Calculated properties

compound; space group; method; La spin magnetic moment ms [Bohr magnetons]; Ru spin magnetic moment ms [Bohr magnetons]
C15 LaRu2; Fd-3m; BEEF-vdW; 0.00; 0.00